Simulation summary

* HgSbAs (P3m1): SevenNet-0 (machine-learned potential) (remark: doubtful: it includes the strain energy of another functional's geometry) total energy with respect to the R3m structure 14.32 meV per atom
* 6H-SiC (P63mc), started as P63mc (form 2): non-SCC DFTB (tight binding) total energy with respect to the R3m structure -0.35 meV per atom